Calculated properties

crystal & system & theory & remark & shortest F–W distance between the molecule and the surface (F in the molecule, W in the surface) [Å] & smallest adsorbate–substrate W–W separation [Å] & largest W-F bond stretch on adsorption [%] & net molecular charge in the adsorbed state (Bader partitioning) [e] \\
\hline
clean W(110) & WF6 adsorbed, 1.13 nm² supercell & r²SCAN+rVV10 & a lower, reacted state exists & 2.09 & 2.84 & 12 & -1.28 \\